Simulation summary

Task: estimate the GGA-PBEsol result for the (11-20) surface of Ga2BAs3 (P3m1) (5.8 Å film).
Answer: electron affinity 4.97 eV

Q: What does GGA-PBEsol give for a (001) film of HfO2 (about 8 Å thick, with Si for the outermost Hf)?
A: The electron affinity is 3.90 eV.

Task: estimate the GGA-PBE result for a (110) film of InN (~11 Å thick, outermost In replaced by Ga).
Answer: electron affinity 5.10 eV

Q: What does HSE06@PBE give for a sheet of W<sub>2</sub>Se<sub>3</sub>S (Cm) (layer count 2) (remark: doubtful)?
A: The electron affinity is 3.17 eV.

Task: estimate the HSEsol result for the alpha-quartz SiO<sub>2</sub>(0001) surface (thickness t = 9.2 Å).
Answer: electron affinity 4.36 eV
Experiment gives SiO2 (phase not stated) an electron affinity of 0.9 eV.

Q: What does r²SCAN give for the (11-20) surface of MgZn4Te5 (R3m) (4.3 Å film)?
A: The electron affinity is 3.13 eV.

Q: What does GGA-PBEsol give for the (11-20) surface of Ga3AlN4 (P3m1) (6.3 Å film)?
A: The electron affinity is 3.89 eV.

Task: estimate the HSE06@PBE result for the (010) surface of SnGeO4 (Cmmm) (13.1 Å film).
Answer: electron affinity 6.28 eV

Q: What does rev-vdW-DF2 give for a sheet of WMoS<sub>4</sub> (Pmma) (layer count 2)?
A: The electron affinity is 4.39 eV.

Task: estimate the GGA-PBEsol result for the (0001) surface plane of geikielite (MgTiO<sub>3</sub>) (R-3) (thickness t = 18.5 Å).
Answer: electron affinity 2.34 eV

Task: estimate the GGA-PBEsol result for the α-HAlO<sub>2</sub>(010) surface (thickness t = 4.3 Å).
Answer: electron affinity 4.61 eV

Task: estimate the GGA-PBEsol result for the HfZrC<sub>2</sub>(10-10) surface (R-3m) (thickness t = 3.8 Å).
Answer: electron affinity 3.26 eV